* bare Cu(111), surface Cu atom (bonded to 9 Cu, and to Zn of the adsorbate; level with the adsorbate-free surface's top heavy atom; one of 3 alike) beside the adsorbed product of the step ZnEt* → Zn* + Et* (earlier: ZnEt2 dissociates at its bond to Et), coverage 1.14 per nm²: RPBE ΔSCF on r2SCAN+rVV10 geometries (remark: its lab check passed, but had no case like this; the product may have lower forms) Cu 2p3/2 BE (vs. E$_F$, one-point calibration to experiment) 932.84 eV, binding energy offset of the copper 2p3/2 photoemission peak from the substrate's own peak 0.03 eV
* bare (111) face of Cu$_2$O, surface Cu atom (bonded to H and O, and to Si of the adsorbate; 0.6 Å below the adsorbate-free surface's top heavy atom) beside reacted SiH4 (split into SiH3 (on Cu and O) and H (on Cu)), θ = 0.81 nm⁻²: PBEsol ΔSCF on r2SCAN+rVV10 geometries (remark: its lab check passed, but had no case like this; another termination may be more stable; the surface is metastable, as it has a lower form; includes a rearrangement of the slab; its calibration, in a metal, may not carry over; other products may be lower; less sure for a transition metal in a compound) Cu 2p3/2 core-level binding energy (CLBE, from the surface's pre-adsorption vacuum level, aligned to one measured peak) 938.09 eV